Calculated properties

Formula	Symmetry	Theory	me* [m_0]
Be2In4SiGeN8	Amm2	r2SCAN+D3(BJ)	0.19